rev-vdW-DF2 run on CH3(ads) on (Al,Rh)-terminated RhAl(110) with preadsorbed Al (15.8 nm⁻²), 1.01 nm² cell (remark: the surface itself rearranges) finished: net Bader charge of the adsorbate = -0.71 e, adsorption-induced work function change = 0.14 eV, highest harmonic wavenumber of the adsorbate = 3010 cm⁻¹
DD-r2SCAN run on rutile TiO2 in P42/mnm, Re on Ti's site, net spin 2 μB at charge +1 and 3 μB at charge 0, in a metastable form at charge +1 (remark: depends on the cell's size; such values missed their lab check) finished: vertical PL energy, conduction band electron captured by the defect at q = +1 = 0.39 eV, vertical defect-to-conduction-band transition energy, initial charge 0 = 1.97 eV
r2SCAN + one-dimensional multiphonon theory with HSE06 coupling run on InGaZnO4 in P2/m, Hf on In's site next to interstitial O, with its cations ordered, on the In site with 6 O neighbours at a mean 2.19 Å, net spin 1 μB at charge 0 and 0 μB at charge -1 (remark: one charge is never the lowest (negative U); other routes probably dominate; such values missed their lab check badly, and real capture can be far faster) finished: electron capture cross section by direct multiphonon emission at 300 K for the defect in charge state 0 = 1.3e-20 cm²
HSE06 hybrid DFT run on zircon-type hafnium orthosilicate, La_{Hf}-P_{Si}, in its lowest form at each charge (remark: the supercell may bias an open shell's anisotropy; not checked against measurements) finished: ΔEf (q = +1, EF = E_VBM) at a hydrostatic volume change ΔV/V0 = -1.5% = 323 meV, ΔEf (q = +1, EF = E_VBM) at a hydrostatic volume change ΔV/V0 = +1.5% = -320 meV, change in defect formation energy at -2% biaxial strain in the (001) plane for charge state +1, with the Fermi level at the VBM = 628 meV, change in defect formation energy at +2% biaxial strain in the (001) plane for charge state +1, with the Fermi level at the VBM = -617 meV, E_form(ε = -1%) − E_form(ε = 0), uniaxial σ ∥ [100], q = +1, EF = EV, lowest-energy orientation = 127 meV, E_form(ε = +1%) − E_form(ε = 0), uniaxial σ ∥ [100], q = +1, EF = EV, lowest-energy orientation = -167 meV
PBEsol on HSE06 geometries run on beta-silicon nitride in P63/m, Hg_{Si} defect, charge -1, spin 1/2, about Cs symmetry finished: net unpaired spin on all mercury atoms combined = 0.15 electrons, net unpaired spin on all nitrogen atoms combined = 0.81 electrons, net unpaired spin on all silicon atoms combined = 0.04 electrons
r2SCAN meta-GGA run on regular silicon-oxygen bond near the interface of amorphous Hf0.5Zr0.5O2 on amorphous SiO2, 1.5 Å into the amorphous SiO2 from interface 1, total charge 0, reaction: Si-O + H2 → Si-H + H-O (remark: one path at one site in one model; not checked against measurements) finished: EIS − E(site⁰) − E(H2, gas) = 0.58 eV, saddle-point energy relative to the neutral site and H2 at infinite separation = 1.32 eV, final-state energy on the reaction path, measured from the unreacted neutral site and isolated H2 = 0.48 eV
rev-vdW-DF2 on r2SCAN+rVV10 geometries run on amorphous phase of LaAlO3, reaction Al-O + NH3 → Al-NH2 + H-O of one molecule with one Al-O bond, at one 1.78 Å bond picked for a low transition state and for a low product, with the attacked Al bonded to 4 O, and the leaving O to 3 Al and 1 La at angles of 91°, 92° and 175° to the bond (remark: the same calculation in r2SCAN+rVV10 missed its lab check on reaction energies; a learned potential made the glass; other bonds change too; the search is unsure in glasses with a metal) finished: reaction energy ΔE referenced to the isolated molecule and the bare glass, negative if favorable = 0.15 eV
r2SCAN meta-GGA run on titanium disilicide in Cmcm, I bound to the Ti vacancy, I next to 10 Si and 3 Ti, one Si atom moved from its own site to a site of Ti (remark: rough, from a coarse k-mesh) finished: trace of the relaxation volume tensor = 18.7 Å3
HSE06 hybrid DFT run on gallium(III) nitride, Ca_{Ga}-In_{Ga}, charge 0, spin 1/2, about C1 symmetry, nucleus: In with 4 N at 2.07 to 2.12 Å, part of the defect, 4.89 Å from the atom with the most spin finished: CQ(¹¹⁵In) = -93.5 MHz, quadrupolar asymmetry parameter ηQ = 0.37, atomic spin population (Voronoi partitioning) = 0.000 electrons
r2SCAN molecular dynamics run on (100) surface of molybdenum, initially bare, with 2.5 fluorine atoms added per square nanometer, recoil ejection of Mo from the surface, kick along the outward normal to the Mo atom, which has 9 Mo-Mo and 1 Mo-F bonds to the surface and lies 1.70 Å below the highest atom, 0.79 nm² cell at 0 K (remark: this method missed its lab check on differences between elements' cohesive energies; it probably has to squeeze past another atom; from the kinematics of one elastic head-on hit from behind, so not a sputtering threshold) finished: kinematic minimum of the He ion energy for producing the threshold recoil = 46.2 eV, kinematic minimum of the Ne ion energy for producing the threshold recoil = 12.4 eV, kinematic minimum of the Ar ion energy for producing the threshold recoil = 8.55 eV, kinematic minimum of the Kr ion energy for producing the threshold recoil = 7.13 eV, kinematic minimum of the Xe ion energy for producing the threshold recoil = 7.28 eV, electron energy Ee required to produce the threshold recoil in a head-on elastic collision = 250 keV
HSE06 hybrid DFT run on C-type yttria, Ge_{Y}-Si_{Y}, in its lowest form at each charge (remark: not checked against measurements) finished: formation energy change ΔE_form of the defect in charge state 0 for a -1.5% hydrostatic change in cell volume = -126 meV, formation energy change ΔE_form of the defect in charge state 0 for a +1.5% hydrostatic change in cell volume = 98 meV, strain-induced change in formation energy of the defect in charge state 0, most favourable orientation, (001) biaxial strain of -2% = -294 meV, strain-induced change in formation energy of the defect in charge state 0, most favourable orientation, (001) biaxial strain of +2% = 9 meV, strain-induced shift in formation energy for the lowest-energy defect orientation, uniaxial stress along [110], -1% strain, q = 0 = -75 meV, strain-induced shift in formation energy for the lowest-energy defect orientation, uniaxial stress along [110], +1% strain, q = 0 = -2 meV
transition-state theory with Eckart tunneling on ωB97M-V//ωB97X-D3(BJ) run on gas-phase oxidative addition Ru(cod)(CO)2 + CH3CH2I → Ru(C2H5)(cod)I(CO)2, cod: 1,5-cyclooctadiene (remark: this method missed its lab check on rates; may be far slower at low pressure; backside and radical paths weren't searched) finished: common logarithm of the high-pressure limiting rate coefficient in cm³ molecule⁻¹ s⁻¹ at 100 °C = -25.2, common logarithm of the high-pressure limiting rate coefficient in cm³ molecule⁻¹ s⁻¹ at 200 °C = -23.3, common logarithm of the high-pressure limiting rate coefficient in cm³ molecule⁻¹ s⁻¹ at 300 °C = -22.0, common logarithm of the high-pressure limiting rate coefficient in cm³ molecule⁻¹ s⁻¹ at 400 °C = -21.1
r2SCAN on r2SCAN+rVV10 geometries run on α-quartz SiO2(10-10) with 7.6 vicinal silanols per nm², intact adsorbed AlCl3, coverage 0.76 per nm² finished: vacuum level (VL) shift due to the adsorbate, referenced to the adsorbate-free surface = 0.59 eV
rev-vdW-DF2 run on CH3CH2I adsorbed on Rh(111) with a precoverage of 9.9 CO nm⁻², 1.01 nm² cell finished: net Bader charge of the adsorbate = 0.52 e, adsorption-induced work function change = -1.20 eV, highest harmonic wavenumber of the adsorbate = 3093 cm⁻¹
r2SCAN on HSE06 geometries run on polar orthorhombic hafnia in Pca21, Mg_{Hf}-N_{O}, charge +2, spin 1/2, on the O site with 3 Hf at a mean 2.10 Å, about C1 symmetry, nucleus: O with 1 N at 1.34 Å, 1 Mg at 2.09 Å and 2 Hf at 2.39 to 2.83 Å, 1.34 Å from the atom with the most spin (remark: the electron may be partly the host's own) finished: eQV_zz/h at the ¹⁷O nucleus = -12.2 MHz, atomic spin population (Voronoi partitioning) = 0.196 electrons
r2SCAN+rVV10 run on bare Ir(111), band of the antisymmetric Si-C stretch of CH3 bonded to Si (mixed with the rock of CH3 bonded to Si; 2 modes per cell) at the reacting site before the step SiMe3* → SiMe2* + Me* (earlier: SiMe3(NMe2) dissociates at its bond to NMe2), 1.0 nm² cell (remark: such values missed their lab check in r2SCAN+rVV10) finished: ω_harm (intensity-weighted mean) = 662 cm⁻¹, harmonic band position after H → D exchange = 526 cm⁻¹